First-principles data

Formula, Space group, Method, Result, measured
Cr2Te4O11, P21/c, r2SCAN+U, mass per unit volume 5.10 g/cc; ΔE vs. competing phases -3 meV/atom, -
LuPaRh2, Fm-3m, DFT-r2SCAN, mass per unit volume 12.89 g/cc; E_coh 6.13 eV per atom; electronic DOS g(EF) 1.301 per eV per atom, -
CsLaTe₂, "R3̄m, #166", r2SCAN+rVV10, mass per unit volume 5.10 g/cc; ΔE vs. competing phases -111 meV/atom; E_coh 4.26 eV per atom, -
Li2V5F12, R-3, DFT-PBE, mass per unit volume 3.64 g/cc; E_coh 4.86 eV per atom, -
cubic perovskite NH₄MnCl₃, "P4̄3m, #215", r2SCAN+rVV10, mass per unit volume 2.40 g/cc; ΔE vs. competing phases -1 meV/atom; E_coh 3.42 eV per atom, "NH4MnCl3 (cubic perovskite, Pm-3m): density = 2.35 g/cm³ (298 K, pycnometry)"
Bi₂WO₆, "Aea2, #41", DFT-r2SCAN, mass per unit volume 9.23 g/cc; ΔE vs. competing phases -44 meV/atom; E_coh 5.13 eV per atom, Bi2WO6 (Pca21): density = 9.5 g/cm³
YPtP, "P6̄m2, #187", DFT-r2SCAN, mass per unit volume 9.16 g/cc; ΔE vs. competing phases -70 meV/atom; E_coh 5.91 eV per atom; electronic DOS g(EF) 0.36 per eV per atom, -
Li2CrO3, R-3c, r2SCAN+U, mass per unit volume 4.03 g/cc; ΔE vs. competing phases 141 meV/atom; electronic DOS g(EF) 0.27 per eV per atom, -